Computed values

Within r2SCAN on r2SCAN+rVV10 geometries, a C atom (in a molecule with no bond to the surface; bonded to 2 H and 2 C; 0.4 Å below the adsorbate-free surface's top heavy atom) of intact adsorbed BuSH on amorphous SiO2 with 4.1 OH per nm² (coverage 0.69 per nm²) (remark: one small patch, and a learned potential made the glass; the surface is metastable, as it has a lower form) is found to have a Q$_{Bader}$ of C (ground state) of 0.14 e, a Bader charge of C with the core hole (hole charge included) of -1.04 e and a Bader electron gain ΔN of the adsorbate in response to core ionization (overestimates the transferred charge) of 0.07.
A C atom (bonded to 3 H and C; one of 3 alike) of intact adsorbed AlEt3 on amorphous Al$_{2}$O$_{3}$ with 7.2 OH groups/nm² (adsorbate coverage of 0.90 per nm²) was studied in r2SCAN on r2SCAN+rVV10 geometries (remark: one small patch, and a learned potential made the glass; the surface is metastable, as it has a lower form), where its Q$_{Bader}$ of C (ground state) equals 0.03 e, its Bader charge of C with the core hole (hole charge included) equals -1.09 e and its Bader electron gain ΔN of the adsorbate in response to core ionization (overestimates the transferred charge) equals 0.07.
A C atom (bonded to 3 H and Si; one of 6 alike) of intact adsorbed SiMe3(NHSiMe3) on pristine Ru(0001) (adsorbate coverage of 0.99 per nm²) was studied in r2SCAN on r2SCAN+rVV10 geometries (remark: at best metastable, as a reacted form is lower), where its Q$_{Bader}$ of C (ground state) equals -0.68 e and its highest minus lowest initial-state C 1s core-level shift (CLS) among like atoms equals 0.61 eV.
A C atom (bonded to H and 2 O) of intact adsorbed HCOOH on amorphous HfO2 with 6.7 OH per nm² (coverage 0.84 per nm²) was studied in r2SCAN on r2SCAN+rVV10 geometries (remark: one small patch, and a learned potential made the glass; at best metastable, as a reacted form is lower; less sure, as electrons probably drifted into a level that the hole pulls down), where its Bader charge of C with the core hole (hole charge included) equals 0.47 e and its Bader electron gain ΔN of the adsorbate in response to core ionization (overestimates the transferred charge) equals 0.44.
A C atom (bonded to O and Mo; C-O 1.14 Å, C-Mo 2.07 Å; one of 3 alike) of intact adsorbed Mo(CO)6 on Si(100)-p(2×2) (clean, buckled dimers) (adsorbate coverage of 0.85 per nm²) was studied in r2SCAN on r2SCAN+rVV10 geometries (remark: at best metastable, as a reacted form is lower), where its Q$_{Bader}$ of C (ground state) equals 0.94 e and its highest minus lowest initial-state C 1s core-level shift (CLS) among like atoms equals 0.10 eV.
Within r2SCAN on r2SCAN+rVV10 geometries, a C atom (in C2H5; bonded to 2 H and C, and to 3 Mo of the surface) of the adsorbed product of the step ZnEt2 → ZnEt* + Et* on pristine Mo(110) (adsorbate coverage of 0.89 per nm²) (remark: the product may have lower forms) is found to have a Q$_{Bader}$ of C (ground state) of -0.49 e, a Bader charge of C with the core hole (hole charge included) of -1.23 e and a Bader electron gain ΔN of the adsorbate in response to core ionization (overestimates the transferred charge) of 0.66.